Computed values

Task: estimate the PBEsol result for the (10-10) face of Nb<sub>6</sub>CN<sub>2</sub> (#162) (4.6 Å thick film).
Answer: surface energy 2.85 J/m²

Q: What does HISS give for the (11-20) face of BiGaO<sub>3</sub> (#148) (10.3 Å thick film) (remark: doubtful: it includes the strain energy of another functional's geometry)?
A: The surface energy is 0.68 J/m².

Q: What does SCAN+rVV10 give for the (0001) face of copper diselenide (CuSe<sub>2</sub>) (#194) (9.7 Å thick film) (remark: doubtful: it includes the strain energy of another functional's geometry)?
A: The surface energy is 0.80 J/m².

Q: What does r²SCAN give for the (100) face of Rh<sub>4</sub>CoNi<sub>5</sub> (#12) (12.8 Å thick film)?
A: The surface energy is 2.33 J/m².

Task: estimate the SCAN+rVV10 result for the (11-20) face of ordered Mg<sub>0.4</sub>Cd<sub>0.6</sub>S<sub>0.6</sub>Te<sub>0.4</sub> (#160) (8.5 Å thick film) (remark: doubtful: it includes the strain energy of another functional's geometry).
Answer: surface energy 0.41 J/m²

Q: What does SOGGA give for the (110) face of NiTaO<sub>4</sub> (#109) (4.6 Å thick film) (remark: doubtful: it includes the strain energy of another functional's geometry)?
A: The surface energy is 0.97 J/m².

Task: estimate the mBEEF result for the (10-10) face of La<sub>3</sub>AuAl<sub>3</sub>Si<sub>2</sub> (#189) (6.2 Å thick film) (remark: doubtful: it includes the strain energy of another functional's geometry).
Answer: surface energy 0.85 J/m²

Q: What does r²SCAN give for the (110) face of BaMgH<sub>4</sub> (#63) (3.9 Å thick film)?
A: The surface energy is 0.54 J/m².

Task: estimate the vdW-DF3-opt2 result for the (11-20) surface of Ta2NbWC2 (P3m1) (9.3 Å film) (remark: doubtful: it includes the strain energy of another functional's geometry).
Answer: surface energy 3.72 J/m²

Task: estimate the PBEsol result for the (10-10) face of CdZn<sub>2</sub>S<sub>2</sub>Se (#186) (10.3 Å thick film).
Answer: surface energy 0.36 J/m²

Task: estimate the PET-MAD-S 1.6 (machine-learned potential) result for the (101) face of Y<sub>5</sub>CuGa<sub>4</sub> (#123) (13.7 Å thick film).
Answer: surface energy 1.22 J/m²

Q: What does PBEsol give for the (010) face of ZrTaC<sub>2</sub> (#12) (6.4 Å thick film)?
A: The surface energy is 3.57 J/m².